compound & functional & remark & result \\
\hline
InGaAs (43.75% In)–In0.5Al0.3125Ga0.1875P heterointerface on GaAs(001) & HSE06 + spin-orbit coupling & - & CBM of the second layer relative to the first layer 0.592 eV; VBM of the first layer relative to the second layer 0.822 eV; theoretical bandgap of the first layer 0.784 eV; theoretical bandgap of the second layer 2.20 eV \\
GeSn (6.25% Sn)–Si heterointerface on Ge(001) & HSE06 + spin-orbit coupling & - & CBM of the second layer relative to the first layer -0.732 eV; VBM of the first layer relative to the second layer 0.655 eV; theoretical bandgap of the first layer 0.546 eV; theoretical bandgap of the second layer 0.469 eV \\
Si–SiSn (3.125% Sn) heterointerface on Si0.75Ge0.25(001) & HSE06 + spin-orbit coupling & - & CBM of the second layer relative to the first layer 0.0701 eV; VBM of the first layer relative to the second layer -0.0491 eV; theoretical bandgap of the first layer 0.961 eV; theoretical bandgap of the second layer 0.982 eV \\
Ge–Al0.5Ga0.5As0.6875P0.3125 heterointerface on GaAs(110) & HSE06 + spin-orbit coupling & this method failed a lab check: barrier for electrons & CBM of the second layer relative to the first layer 0.222 eV \\
PbTiO3–CaSn0.5Ge0.5O3 heterointerface on NdGaO3(001) & a dielectric-dependent hybrid + spin-orbit coupling & this method failed a lab check: barrier for electrons & CBM of the second layer relative to the first layer 0.597 eV \\
GaN–AlGaN (56.25% Al) heterointerface on GaN(0001) & HSE06 + spin-orbit coupling & - & CBM of the second layer relative to the first layer 0.648 eV; theoretical bandgap of the first layer 3.22 eV; theoretical bandgap of the second layer 4.22 eV \\
ZnTe–MgS heterointerface on ZnSe0.55Te0.45(110) & HSE06 + spin-orbit coupling & - & CBM of the second layer relative to the first layer -0.329 eV; VBM of the first layer relative to the second layer 2.57 eV; theoretical bandgap of the first layer 1.81 eV; theoretical bandgap of the second layer 4.05 eV \\
SiGe (71.875% Ge)–SiGe (28.125% Ge) heterointerface on Si0.75Ge0.25(001) & HSE06 + spin-orbit coupling & - & CBM of the second layer relative to the first layer -0.190 eV; VBM of the first layer relative to the second layer 0.455 eV; theoretical bandgap of the first layer 0.750 eV; theoretical bandgap of the second layer 1.02 eV \\